Compound; Case; Functional; Remark; Electron affinity χ [eV]
Hf2TiSe6; two-dimensional structure, +2% uniaxial strain along a shortest lattice vector, other dimensions held; r²SCAN; -; 5.34
In2SeS; sheet, +1.5% biaxial strain in its plane; GGA-PBEsol; doubtful; 4.62
TiZr2S6; two-dimensional structure, -1.2% uniaxial strain in its plane, at right angles to a shortest lattice vector; GGA-PBEsol; -; 5.60
WMoSe4; two-dimensional structure; LAK; -; 3.62
Ge2SSe; two-dimensional structure, +1.2% biaxial strain in its plane; GGA-PBE; -; 3.37
BiSbSe2Te; two-dimensional structure, +2% biaxial strain in its plane; optB86b-vdW; -; 5.18
CaCl2; two-dimensional structure, +1.2% biaxial strain in its plane; r²SCAN; -; 2.07
SnO; sheet; HSE06; -; 2.65
GeSb2STe3; two-dimensional structure; rVV10; doubtful; 4.29
SnSe2; two-dimensional structure, -1.2% uniaxial strain in its plane, at right angles to a shortest lattice vector; HSE06@PBE; -; 5.15
Hf2TiS3Se3; sheet, on the lattice of Hf2ZrS3Se3; HSE06; -; 5.05
In2Ga2Se3Te; sheet, +1.5% biaxial strain in its plane; GGA-PBEsol; doubtful; 4.32
Ge2TeSe; two-dimensional structure; GGA-PBE; -; 3.52
CdPbO2; two-dimensional structure, +1% biaxial strain in its plane; GGA-PBEsol; doubtful; 2.45
ZrSe2; two-dimensional structure, +6% uniaxial strain in its plane, at right angles to a shortest lattice vector; GGA-PBE; -; 5.12
InBiSb4Se6Te3; two-dimensional structure, +2.4% biaxial strain in its plane; HSE06@PBE; doubtful; 4.69
GeScSbTe4; two-dimensional structure; HSE06; doubtful; 5.02
SnSSe; two-dimensional structure, -1.6% biaxial strain in its plane; HSE06; doubtful; 5.01
BiSbSTe2; two-dimensional structure; GGA-PBEsol; -; 4.43
V2MoO8; sheet; LDA; doubtful; 7.48
SnBiSbTe4; two-dimensional structure, +3% uniaxial strain in its plane, at right angles to a shortest lattice vector, other dimensions held; GGA-PBE; -; 4.62
SrBiS2F; two-dimensional structure; GGA-PBEsol; -; 4.38
ScGe2SbS5; two-dimensional structure; HSE06; doubtful; 5.65
InSbSe2Te; two-dimensional structure; GGA-PBE; doubtful; 4.96